According to r2SCAN meta-GGA, sodium potassium chloride (NaKCl2) in Cmcm has a ρ_calc of 1.946 g cm⁻³, an average nearest-neighbor distance of 2.815 Å, an a-axis length of 3.873 Å, a b of 18.81 Å, a cell length c of 6.230 Å and a Na–neighbour distance averaged over the 8 closest atoms of 3.258 Å. Measurements on Na0.5K0.5Cl (alloy, Fm-3m) find a density of 2.0368 g/cm³ (directly measured bulk density, includes Schottky defects).

At the PET-OMAD-S (machine-learned potential) level, a neutral Sn-on-Si antisite (Sn_Si) (site 7 of 7) in SnSi7C6Ge2 in Pm (32-atom cell, from the pure elements) shows a ΔE_f of 2.28 eV.

According to r2SCAN meta-GGA, Zn substituting for Sc in ScAl3O6 in R3 (1 in 4) has a calculated largest energy gap near the Fermi level of 5.602 eV and a calculated HOMO-LUMO energy gap ΔE_HL of 0.000 eV.

According to DFT (PBE), Hf replacing Sc (Hf_Sc) in orthorhombic perovskite scandium orthoaluminate (25% Hf) (remark: doubtful: the moment doesn't fit the electron count, so bands are partly filled on this k-mesh) has a total spin moment m_s of the cell of 0.548 Bohr magnetons and a maximum site-projected spin moment of 0.290 Bohr magnetons.

At the PBE+D3(BJ) level, the Na3I2Br(11-20) surface in P-6m2 (4.3 Å film) shows an electron affinity (EA) of 1.82 eV.

According to PBE+D3(BJ), NdLaTe6 in Amm2 has a magnetic moment per atom of 0.38 μ_B/atom.

According to r2SCAN meta-GGA, Sn substituting for Al (site 1 of 2) in InAl2P3 in P3m1 (1 in 8) has a substitution energy E_sub of 2.23 eV.

According to DFT (PBEsol), the (11-20) surface of W2MoN3 in P-6m2 (7.1 Å film) has an electronic DOS in a window of about ±0.2 eV centered on the Fermi energy of 0.583 states/eV per atom.